DFT results

the TS geometry for migration of atomic nitrogen into Rh(100) (weakest-bound atom of a 5.2 atoms/nm² N adlayer (3 per supercell), between its preferred adsorption site and its preferred subsurface site in the top 2.15 Å, others still adsorbed) was studied in rev-vdW-DF2, where its height of N above the clean surface's top atoms equals -0.30 Å, its distance from N to the nearest Rh equals 1.82 Å, its distance from N to the nearest other N of the layer equals 3.73 Å and its Bader charge of N equals -0.77 e. the transition state for diffusion of N into the Mo(111) surface (the most weakly bound atom of an adsorbed layer of 9.7 N atoms/nm² (5 per cell), with the others left on the surface, between its most stable site on the surface and that up to 2.15 Å deep) was studied in rev-vdW-DF2 (remark: the layer reconstructs the surface, and other reconstructions may be lower; a whole plane shifted sideways, so it may depend on the slab's size; the saddle leads to a state with another adatom moved), where its height of N above the clean surface's top atoms equals -2.34 Å, its distance from N to the nearest Mo equals 1.99 Å, its distance from N to the nearest other N of the layer equals 3.30 Å and its Bader charge of N equals -1.43 e. Within rev-vdW-DF2, subsurface N interstitial in tetragonal MoSi2(110), Mo/Si-terminated (5 N adatoms per cell (9.3 nm⁻²), the most weakly bound one moved to its preferred site between 2.15 and 4.3 Å deep while the rest remain adsorbed) (remark: the layer reconstructs the surface, and other reconstructions may be lower) is found to have a height of N above the clean surface's top atoms of -2.66 Å, a distance from N to the nearest Si of 1.79 Å, a distance from N to the nearest Mo of 2.02 Å, a distance from N to the nearest other N of the layer of 4.38 Å and a Bader charge of N of -1.91 e. Within rev-vdW-DF2, atomic N on the Al-terminated γ-TiAl(110) surface (indices of the four-atom cell, 1.5 N atoms/nm², most stable site) is found to have a height of N above the clean surface's top atoms of -0.06 Å, a distance from N to the nearest Ti of 1.95 Å, a distance from N to the nearest Al of 1.97 Å and a Bader charge of N of -1.95 e.